Calculated properties

| Crystal | Symmetry | Case | Method | Remark | Result |
|---|---|---|---|---|---|
| α-aluminum(III) oxide | - | Y_Al defect, charge +1, spin 1/2, about C1 symmetry, nucleus: Al with 5 O at 1.79 to 2.00 Å, 2.34 Å from the atom with the most spin | r²SCAN on HSE06 geometries | the isotropic part lacks core polarization | isotropic ²⁷Al hyperfine coupling a -13.0 MHz; axial ²⁷Al hyperfine coupling b (A∥ = a + 2b) 0.40 MHz |
| loss of one H atom from adsorbed SiHCl2 to the Ru(0001) surface, leaving SiCl2* and H* | - | - | RPBE//rev-vdW-DF2 | not checked against measurements | reaction energy (each species adsorbed separately) -0.13 eV |
| a free-standing (010) film of 6 cation layers cut from monoclinic (P21/c) Hf0.5Zr0.5O2 | - | Hf and Zr in alternate planes, with 4 H2O taken up on each face per 27 Å² cell | r²SCAN+rVV10 | the same calculation in HSE06 missed its lab check; some molecules are loosely bound and turn easily; sensitive to the arrangement of H; the k-mesh can miss a band edge | ionisation energy (from the bulk band edge, face with the higher vacuum level) 6.81 eV; ionisation energy (from the bulk band edge, face with the lower vacuum level) 5.63 eV |
| bare Mo(110) surface | - | surface Mo atom (bonded to 10 Mo, and to Hf of the adsorbate; 0.1 Å above the adsorbate-free surface's top heavy atom) beside intact adsorbed HfCp2Me2, coverage 0.89 per nm² | r²SCAN on r²SCAN+rVV10 geometries | partly dissociated, with a bond stretched by over 18%; at best metastable, as a reacted form is lower | Bader charge of Mo (ground state) -0.01 e; Bader charge of Mo (with the core hole, counting its charge) -0.45 e |
| pristine Cu(111) | - | band of the wag of CH2 bonded to C and S (mixed with the rock of CH3 bonded to C; one mode per cell) at the reacting site after the step EtSH → SEt* + H* (EtSH dissociates at a bond to H), 0.9 nm² cell | rev-vdW-DF2 | not checked against measurements; the product may have lower forms | infrared intensity (per cell, field normal to the surface) 13 km/mol |
| a-MoO3 with 4.1 OH/nm² (Mo native oxide model) | - | reaction OH* + aniline → NHPh* + H2O, 1.46 nm² cell | HSE06-D3(BJ)//r²SCAN+rVV10 | r2SCAN+rVV10 missed its lab check on barriers; one patch of a glass that a learned potential made | transition-state energy (relative to the separated reactants) 0.42 eV |
| a regular Zn-O bond near the interface of amorphous HfO2 on amorphous InGaZn4O7 | - | 0.2 Å into the amorphous HfO2 from interface 1, total charge 0, reaction: Zn-O + H2 → Zn-H + H-O | r²SCAN+rVV10 | one path at one site in one model; an end point may not be fully relaxed; the reactants have a lower arrangement; not checked against measurements | forward barrier 0.20 eV; reaction energy (final less initial state) -0.79 eV |
| a free-standing (001) film of 6 cation layers cut from antipolar orthorhombic (Pbca) HfO2 | - | indexed on a 10.0 × 5.2 × 5.0 Å cell, at -3% biaxial strain, bare | r²SCAN+rVV10 | not checked against measurements | effective coordination number in cation layer 1 (counted from the surface, mean of both faces) 5.1; effective coordination number in cation layer 2 (counted from the surface, mean of both faces) 6.7; effective coordination number in cation layer 3 (counted from the surface, mean of both faces) 6.8 |
| N_O in amorphous In-Ga-Zn-O (In:Ga:Zn = 3:1:2) | - | at an O site originally bonded to In at 2.07 Å, In at 2.13 Å, In at 2.15 Å, Fermi level at the conduction band minimum, against ½N2 and ½O2 | HSE06 (relaxed in HSE06) | a learned potential made the glass; not checked against measurements, and a related check on crystals missed; one site in one model | formation energy (charge 0) 4.59 eV; formation energy (charge -1) 4.93 eV |
| 4-monolayer-thick MoS2 film stacked AbA/BcB/CbC/AcA from bottom to top | - | sites lettered from the bottom, anions in capitals | r²SCAN+rVV10 | - | spacing between the facing atomic planes of layers 1 and 2 (from the bottom) 3.099 Å; spacing between the facing atomic planes of layers 2 and 3 (from the bottom) 3.110 Å; spacing between the facing atomic planes of layers 3 and 4 (from the bottom) 3.099 Å |
| Zn-Ta codoped zincblende GaN with 16.7% and 8.33% of the cations replaced, respectively | - | stress-free, one quasi-random Ga36Zn8Ta4N48 cell | r²SCAN+rVV10 | not checked against measurements | energy relative to the wurtzite phase 61.7 meV per formula unit |
| bare TiN(100) | - | reaction MoO2Cl2 → MoO2Cl2* (between the inhibitors) at a full inhibitor layer of butylamine (bound by BuNH2 → C4H10N* + ½ H2; 5.6 per nm²), 1.78 nm² cell | rev-vdW-DF2//r²SCAN+rVV10 | not checked against measurements; the top may be a constrained point on the way into the layer | transition-state energy (relative to the separated reactants) 0.15 eV; activation barrier (from the adsorbed state) 0.70 eV |
| gas-phase reaction TaO(NMe2)3 → Ta(O)H(NMe2)2 + MeN=CH2 | - | - | ωB97M-V//PBE0-D3(BJ) | not checked against measurements | activation enthalpy at 298 K (one step) 193.5 kJ/mol; Gibbs energy of activation at 298 K and 1 bar (one step) 194 kJ/mol; Gibbs energy of activation at 500 K and 1 bar (one step) 194 kJ/mol; Gibbs energy of activation at 700 K and 1 bar (one step) 193 kJ/mol |
| Si–N bond cleavage by HF together with H3O⁺ in the silicon nitride cluster model Si(NHSiH3)(NH2)2-NH2 in aqueous solution | - | 3 further explicit waters, etchant at 1 mol/L, its parts already together, associative path | ωB97M-V/SMD//B3LYP-D4 | this method missed its lab check | Gibbs energy of the fourth transition state relative to the separated reactants (Si-F forms, 25 °C) -74.1 kJ/mol; Gibbs energy of the fourth intermediate relative to the separated reactants (adduct, 25 °C) -161.4 kJ/mol; Gibbs energy of the fifth transition state relative to the separated reactants (Si-N breaks, 25 °C) -130.3 kJ/mol; Gibbs energy of the product complex relative to the separated reactants (25 °C) -158.7 kJ/mol |
| polar Pca2₁ HfO2 containing Nd on 6.25% of cation sites together with compensating O-site vacancies on 1.56% of O sites | - | stress-free, one quasi-random Hf30Nd2O63 cell, uniform polarization reversal with oxygen crossing the cation planes, through Pbcm | DFT-r2SCAN | not checked against measurements | switching barrier 166.2 meV per formula unit; energy of the reversed state relative to the start, with the dopants left in place 5.2 meV per formula unit; spontaneous polarization (half the charge switched along c) 67.9 μC/cm² |
| polar orthorhombic (Pca21) HfO2 with Zr on 25% of the cation sites, with the dopants filling adjacent cation planes in turn, normal to the polar phase's c axis | - | stress-free, Hf24Zr8O64 cell, uniform polarization reversal with the polar and spacer layers swapping roles | r²SCAN+rVV10 | this method missed its lab check; another path to the same state is lower; real films switch at far lower fields | intrinsic coercive field from the path's steepest slope (forward) 17.2 MV/cm; intrinsic coercive field from the path's steepest slope (backward) 17.2 MV/cm |
| otherwise hydrogen-saturated 2×1 silicon (001) surface | - | band of the Si-Cl stretch of Cl bonded to Si (one mode per cell) at the reacting site after the step SiH2Cl2(g) → SiH2Cl* + Cl* (at neighbouring atoms of two dimers in one row (bare Ge and bare Ge)), 2.4 nm² cell | r²SCAN+rVV10 | the product may have lower forms | mean length of the stretching bonds 2.050 Å; Cartesian force constant between the bond's two atoms (along the bond) 15.3 eV/Å² |
| ZrO2 in the tetragonal P42/nmc phase with 6.25% tin substitution on the cation sublattice | - | stress-free, one quasi-random Zr30Sn2O64 cell | r²SCAN+rVV10 | not checked against measurements | Hill bulk modulus 183 GPa; Hill shear modulus 71 GPa |
| gas-phase dissociation OsMe⁺ → Os⁺ + CH3 | - | - | ωB97M-V//ωB97X-D3(BJ) | not checked against measurements | dissociation energy at 0 K 3.12 eV |
| ZrCl4⁺ + C2H4 + 2e⁻ channel in electron ionization of gas-phase ZrCl4(C2H4) | - | - | PBE0-D3(BJ)//ωB97X-D3(BJ) | not checked against measurements | thermochemical threshold energy at 0 K 11.33 eV |
| FeB-type hafnium monosilicide | - | axes b < c < a | r²SCAN + Boltzmann transport with electron-phonon scattering | this method missed its lab check | phonon-limited resistivity at 295 K (along a) 18.4 μΩ cm; phonon-limited resistivity at 295 K (along b) 16.9 μΩ cm; phonon-limited resistivity at 295 K (along c) 18.3 μΩ cm; phonon-limited resistivity at 295 K (from the conductivity's mean over directions) 17.8 μΩ cm; electron mean free path at 295 K, as ρλ over the phonon-limited resistivity 17.8 nm |
| the gas-phase reaction La(thd)3 → La(thd)2 + thd | - | thd: 2,2,6,6-tetramethyl-3,5-heptanedionato | PBE0-D3(BJ) | - | La-O distance to the leaving ligand in the reactant 2.388 Å; total Wiberg-Mayer bond order to the leaving ligand 0.93; Bader charge on the leaving ligand in the reactant -0.77 e; electronic dissociation energy to unrelaxed fragments 597 kJ/mol |
| Si27C18O45H54 supercell representing low-k OSG (SiCOH) with 2 terminal methyls per 3 Si | - | one CH4 molecule, at one cell's lowest site, centred 2.58 Å from the nearest atom of the undisturbed glass, closest contact H to H 2.34 Å | PBE0-D3(BJ) on r²SCAN+rVV10 geometries | not checked against measurements; the glass is a bond-switching model | solution energy (from the free gas, negative if bound) -0.21 eV |
| CaF2 | Fm-3m | Y on Ca's site | DD-RSH-CAM | a lower state may be missing; the host's gap may be too wide; this method missed its lab check | transition level above valence band (+1/0) 11.86 eV; transition level below conduction band (+1/0) 1.48 eV; transition level above valence band (0/-1) 12.52 eV; transition level below conduction band (0/-1) 0.82 eV |